Simulation summary

We ran r²SCAN+rVV10 on P4/mmm TaRu(101) on P42/mnm ZnSb2O6(100) (remark: this method failed a lab check: work of separation) and found that its work of separation is 4.54 J m⁻².
When orthorhombic Bi2S3(100) deposited on tetragonal LaOF(100) is calculated with r²SCAN+rVV10, the work of separation is 0.58 J m⁻², the shortest nearest-neighbor distance across the interface is 2.31 Å and the dipole-induced potential shift at the interface is 1.33 eV.
We ran r²SCAN+rVV10 on Mn5Si3-type Y5Si3(0001) deposited on orthorhombic GeS(100) (remark: this method failed a lab check: work of separation) and found that its work of separation is 2.45 J m⁻².
When monoclinic Lu2WO6(101) deposited on orthorhombic Si2N2O(110) is calculated with r²SCAN+rVV10, the work of separation is 2.50 J m⁻², the shortest nearest-neighbor distance across the interface is 1.64 Å and the dipole-induced potential shift at the interface is -0.81 eV.
When Fm-3m TiC(100) on Fd-3m Lu2Ti2O7(100) is calculated with r²SCAN+rVV10 (remark: this method failed a lab check: work of separation), the work of separation is 1.04 J m⁻².
We ran r²SCAN+rVV10 on Zr(0001) deposited on Hf-terminated SrHfO3(010) (remark: this method failed a lab check: a work of adhesion's change between two substrates) and found that its work of separation is 1.95 J m⁻², its W_adh (upper limit 2 × metal surface energy) is 1.95 J m⁻² and its contact angle is 90 °.
We ran r²SCAN+rVV10 on tetragonal Ni3P(101) deposited on monoclinic Ti8Se3(001) and found that its work of separation is 3.54 J m⁻², its shortest nearest-neighbor distance across the interface is 2.26 Å and its work function difference (Ni3P minus Ti8Se3) is 1.26 eV.
When triclinic HfZrO4(001) [baddeleyite (001)] deposited on tetragonal ZrO2(001) is calculated with r²SCAN+rVV10, the work of separation is 3.39 J m⁻², the shortest nearest-neighbor distance across the interface is 2.14 Å and the dipole-induced potential shift at the interface is 0.09 eV.
We ran r²SCAN+rVV10 on cubic ZrC(100) deposited on antiperovskite Sr3BiN(100) (remark: this method failed a lab check: work of separation) and found that its work of separation is 1.01 J m⁻².
We ran r²SCAN+rVV10 on P4/mmm Ba2Nb5O9(001) on P-6m2 InSe(0001) (remark: this method failed a lab check: work of separation) and found that its work of separation is 0.82 J m⁻².
We ran r²SCAN+rVV10 on Im-3m Fe(110) on I4/mmm Ca2ZnN2(001) (remark: this method failed a lab check: work of separation) and found that its work of separation is 1.06 J m⁻².
We ran r²SCAN+rVV10 on Al(001) on ReB2(10−10) (rhenium diboride structure) and found that its work of separation is 3.88 J m⁻², its W_adh (upper limit 2 × metal surface energy) is 2.39 J m⁻², its contact angle is 0 ° and its interfacial distance is 1.76 Å.